First-principles data

Within PBEsol, In at the Σ5 (210)[001] symmetric tilt grain boundary in fcc Cu (one solute atom per 0.86 nm²) (remark: the same calculation in r2SCAN missed its lab check) is found to have a segregation energy at the most stable site, relative to a substitutional site in bulk Cu (negative = favorable segregation) of -0.85 eV.